Calculated properties

pristine Ru(0001) compared to a-SiO2 with a surface OH density of 4.1 per nm², initial uptake of tricarbonyl(trimethylenemethane)ruthenium after the inhibitor benzotriazole (100 Pa; a layer with a one-molecule gap in each cell wherever it stays), 10 Pa precursor partial pressure by transition-state theory on optB88-vdW//r2SCAN+rVV10 (no better than guessing on published processes) (remark: r2SCAN+rVV10 missed its lab check on sticking probabilities; first steps on ideal surfaces, not a film's selectivity; one patch of a glass that a learned potential made; the reference surface relaxed to a lower form; the slab has a lower form; this approach missed its lab check on selectivity; uptake on Ru(0001) may be too high; uptake on SiO2 may be too low) => log10 of the relative uptake rate on Ru(0001) versus SiO2 at 150 °C 4.6, log10 of the relative uptake rate on Ru(0001) versus SiO2 at 250 °C 11.0